DFT results

Compound  Case  Theory  Remark  Lowest segregation energy relative to the same kind of site in bulk MoSi2 (negative if bound) [eV]
Zn substituting for Mo at the (112)[1-10] symmetric tilt grain boundary in C11b MoSi2  1.22 solute atoms per nm²  r²SCAN  not checked against measurements  -1.08